Computed values

## bare, unpassivated NiSi(010) (space group No. 62, Pnma setting, b shortest), Cl atom (bonded to Si) of intact adsorbed SiCl4, coverage 0.89 per nm²
r²SCAN ΔSCF on r²SCAN+rVV10 geometries results
remark: not checked against measurements; the thin slab distorts; the surface is metastable, as it has a lower form; at best metastable, as a reacted form is lower
initial-state term of ΔEB(Cl 2p3/2) relative to Cl attached to Si in SiCl4 gas, after adding the work function Φ of the adsorbate-free surface: -0.33 eV

## bixbyite In2O3 in Ia-3, No. 206, C-Ge pair (C(O)–Ge(In)), charge +3, C1 symmetry, local vibrational mode: the 3rd highest of 4
PBEsol at r²SCAN's lattice results
remark: its lab check passed, but had no case like this
harmonic vibrational wavenumber: 816 cm^-1